Formula	Case	Functional	Remark	Result
gaseous W(CO)5(NH3)	name: amminepentacarbonyltungsten	ωB97M-V//ωB97X-D3(BJ)	not checked against measurements	adiabatic electron affinity (the anion is in loosely held pieces) 0.85 eV; anion vertical detachment energy (the anion is in loosely held pieces) 2.28 eV
gaseous Al(MeCp)Me2	name: dimethyl(methylcyclopentadienyl)aluminium	CCSD(T)//ωB97X-D3(BJ)	not checked against measurements; the ion is at best metastable	adiabatic electron affinity (the anion is rearranged) 0.05 eV; anion vertical detachment energy (the anion is rearranged) 1.09 eV